First-principles data

Crystal; Space group; Case; Method; Remark; Result
FeF3(01-12) at its fivefold site; -; reaction Fe* + 3 F* + Sn(acac)2(g) → Fe vacancy + FeF2(acac)(g) + SnF(acac)(g) at a top Fe atom (originally bonded to 5 F), 1.33 nm² surface cell; r²SCAN+rVV10; this method missed its lab check on which materials etch; ΔE_rxn per atom removed (overall reaction) 3.64 eV
wurtzite AlN; P63mc; defect pair of a Mg-on-Al substitution and a S-on-N substitution (Mg_Al–S_N), charge +1, spin 1/2, about Cs symmetry, nucleus: Al with 4 N at 1.86 to 1.96 Å, 1.96 Å from the atom with the most spin; PBEsol on HSE06 geometries; -; "²⁷Al CQ 8.61 MHz; N↑ − N↓ in the atom's Voronoi cell 0.004 electrons"
metal–ferroelectric–metal stack (P4mm PbZr0.5Ti0.5O3 (001) film, RhAl (001) electrodes with Rh termination, short-circuited); -; 16 cation planes thick, ending in (Zr,Ti)O2 below and PbO above, ordered alloy, CsCl-type RhAl strained to fit the film, abrupt single-domain model, polarized toward the top interface, planes counted from the interface that the polarization points away from; r²SCAN+rVV10; "not checked against measurements; the electrode is strained by up to 5.2%"; "out-of-plane polar off-centering of cations relative to anions in cation plane 13 0.35 angstrom; out-of-plane polar off-centering of cations relative to anions in cation plane 14 0.45 angstrom; out-of-plane polar off-centering of cations relative to anions in cation plane 15 0.36 angstrom; out-of-plane polar off-centering of cations relative to anions in cation plane 16 0.44 angstrom"
wurtzite GaN; -; defect pair of a Fe-on-Ga substitution and an In-on-Ga substitution (Fe_Ga–In_Ga), charge +1, spin 2, about Cs symmetry, nucleus: Ga with 4 N at 1.94 to 1.98 Å, 3.17 Å from the atom with the most spin, mean of 2 alike; r²SCAN on HSE06 geometries; "the isotropic part lacks core polarization; in a test radical the isotropic part was over 25% off the all-electron value"; "A_iso(⁶⁹Ga) 14.1 MHz; ⁶⁹Ga anisotropic hyperfine parameter b (A∥ = a + 2b) 1.10 MHz"